When amorphous GeAsSbTe (atomic ratio Ge:As:Sb:Te = 22:29:10:39) is calculated with r2SCAN+rVV10 (remark: a learned potential made the glass; this method failed its lab check; its conductivities tend to be low), the Allen-Feldman thermal conductivity at 300 K is 0.147 W/(m K) and the thermal diffusivity at 300 K is 0.113 mm²/s.